DFT results

We ran r²SCAN+D4 on Bi2AuTe5 (R-3m, no. 166) and found that its bulk elastic modulus is 46 GPa. When Zr3FeAl5 (P-3m1, no. 164) is calculated with r²SCAN, the bulk elastic modulus is 122 GPa. When Ba5Sc2Nb14O23F2 (I4/mmm, no. 139) is calculated with r²SCAN, the bulk elastic modulus is 162 GPa. When Hf3GeSi5 (Cmcm, no. 63) is calculated with PBEsol, the bulk elastic modulus is 136 GPa. We ran r²SCAN on KTi2Si4O12 (C2/m) and found that its bulk elastic modulus is 75 GPa. We ran r²SCAN on Bi2O2Se (I4/mmm) and found that its bulk elastic modulus is 87 GPa. We ran r²SCAN on BaCa4O5 (I4/m) and found that its bulk elastic modulus is 102 GPa. We ran r²SCAN on Sc6As5Se (R3m, no. 160) and found that its bulk elastic modulus is 90 GPa. We ran r²SCAN+rVV10 on SnAs3 (R-3m, no. 166) and found that its bulk elastic modulus is 48 GPa. When LaNiGa (P21/c, no. 14) is calculated with r²SCAN, the bulk elastic modulus is 65 GPa. We ran r²SCAN+U on AgCrO4 (Cmcm, no. 63) and found that its bulk elastic modulus is 59 GPa. When four-layer hexagonal barium ruthenate is calculated with r²SCAN, the bulk elastic modulus is 110 GPa. When Ga2Si5O13 (C2/c, no. 15) is calculated with r²SCAN+rVV10, the bulk elastic modulus is 297 GPa. We ran r²SCAN on LiGdAg15Al7B8O32 (P1, no. 1) and found that its bulk elastic modulus is 147 GPa. When Pb2HfO4 (P42/mbc, no. 135) is calculated with r²SCAN, the bulk elastic modulus is 55 GPa. We ran r²SCAN on tetragonal calcium tungstate and found that its bulk elastic modulus is 85 GPa. Experimentally, it has a bulk modulus of 80.54 GPa (tetragonal, 293 K, adiabatic, Hill average of single-crystal elastic constants). When Zr2W3Re (P63/mmc, no. 194) is calculated with r²SCAN, the bulk elastic modulus is 233 GPa. When ScHf6TiN10 (C2/m, no. 12) is calculated with r²SCAN, the bulk elastic modulus is 246 GPa. We ran r²SCAN on SrLaInS4 (Pnma, no. 62) and found that its bulk elastic modulus is 60 GPa. When Ti7WC8 (P63/mmc, no. 194) is calculated with r²SCAN, the bulk elastic modulus is 280 GPa. When Na2Ir3O9 (Cmcm, no. 63) is calculated with r²SCAN, the bulk elastic modulus is 79 GPa. When LiAlSi2As4 (Pc, no. 7) is calculated with r²SCAN, the bulk elastic modulus is 64 GPa. When Ca6Au2Si9 (Fmm2, no. 42) is calculated with r²SCAN, the bulk elastic modulus is 68 GPa. When Li2TaO3 (Immm, no. 71) is calculated with r²SCAN, the bulk elastic modulus is 157 GPa. When ZrSiSb (P4/nmm) is calculated with r²SCAN, the bulk elastic modulus is 112 GPa. When Nb20Co3Pt6Si (Pm, no. 6) is calculated with r²SCAN, the bulk elastic modulus is 213 GPa. When Ta4C3N (P63/mmc, no. 194) is calculated with r²SCAN, the bulk elastic modulus is 340 GPa. When Y3Pa3Ge2Si9 (Pmma, no. 51) is calculated with r²SCAN, the bulk elastic modulus is 109 GPa. We ran r²SCAN on RaMgGe (P4/nmm) and found that its bulk elastic modulus is 31 GPa. We ran r²SCAN on K2Ca(SO4)2 (R-3m, no. 166) and found that its bulk elastic modulus is 52 GPa. We ran r²SCAN on ZrCu2Zn3 (P6/mmm, no. 191) and found that its bulk elastic modulus is 132 GPa. When Li8Hf7N12 (C2/m, no. 12) is calculated with LDA, the bulk elastic modulus is 173 GPa.